Calculated properties

Compound; Case; Functional; Shortest bond from adsorbate C to surface P [Å]; C-H bond length within the adsorbate [Å]
CH3 adsorbed on Al/Rh-terminated RhAl(110) precovered with 5.9 P per nm²; 1.01 nm² cell; rev-vdW-DF2; 1.83; 1.10